hybrid DFT (HSE06) predicts that P in place of Si at the interface of TiC(111) on 4H-SiC(000-1) (3.05×10¹⁴ per cm²) (remark: a nearly equal site gives another shift; the Fermi level reaches a band edge; the cell has a built-in field; an idealized interface; the same calculation in r2SCAN failed its lab check on Si and Ge) has an electron injection barrier at the contact of -0.06 eV and a p-type SBH of 3.20 eV.
r²SCAN with HSE06 band edges gives OsB2 on top of ZnO(10-10) (remark: this method failed its lab check) an electron barrier height of -0.14 eV and a hole barrier height of 2.64 eV.
r²SCAN with HSE06 band edges predicts that PdCoO2 on top of α-Ga2O3(0001) (remark: this method failed its lab check) has an electron barrier height of 3.11 eV and a hole barrier height of 1.51 eV. Experimentally, PdCoO2 on Ga2O3 (β) has a Schottky barrier for electrons of 1.78 eV (single crystal, (-201) face, after 10^8 switching cycles).
r²SCAN+rVV10 with HSE06 band edges predicts that a TiAl3(001) contact to ThS2(100) (remark: this method failed a lab check: a barrier's change between two metals on one substrate) has an electron barrier height of -0.24 eV and a hole barrier height of 1.89 eV.
r²SCAN+rVV10 with HSE06 band edges predicts that a Ti2GaN(0001) contact to Zr3GeO8(101) (remark: this method failed a lab check: a barrier's change between two metals on one substrate) has an electron barrier height of 0.90 eV and a hole barrier height of 4.82 eV.
r²SCAN with HSE06 band edges predicts that Y5Si3 on top of CdS(10-10) (remark: this method failed its lab check) has an electron barrier height of 0.09 eV and a hole barrier height of 2.07 eV.
r²SCAN with HSE06 band edges predicts that Pt3Zn on top of SiGe(001) (remark: this method failed its lab check) has an electron barrier height of 0.76 eV and a hole barrier height of 0.27 eV.
r²SCAN+rVV10 with HSE06 band edges predicts that a Tm(10-10) contact to WSe2(0001) (remark: this method failed a lab check: a barrier's change between two metals on one substrate; 4f levels left out) has an electron barrier height of 0.63 eV and a hole barrier height of 0.79 eV.
r²SCAN with HSE06 band edges predicts that Pb on SiGe(110) has an electron barrier height of 0.85 eV and a hole barrier height of 0.18 eV.
r²SCAN with hybrid band edges gives amorphous Ho1O0.91N0.39 on Si (remark: a learned potential made the glass; this method failed its lab check; 4f levels left out) a conduction band discontinuity (Ho1O0.91N0.39 minus Si) of 0.949 eV and a valence band discontinuity (barrier for holes from Si into Ho1O0.91N0.39) of 1.363 eV.
r²SCAN+rVV10 with HSE06 band edges gives a hexagonal NbN(10-12) contact to NiO(100) (remark: this method failed a lab check: a barrier's change between two metals on one substrate) an electron barrier height of 2.58 eV and a hole barrier height of 2.05 eV.
r²SCAN with HSE06 band edges gives V3Si on InAlAs2(110) (remark: this method failed a lab check: a barrier's change between two contacts on one III–V crystal; this method failed a lab check: a barrier's change between two nitrides or other such compounds on Si or Ge) an electron barrier height of 0.49 eV and a hole barrier height of 0.87 eV.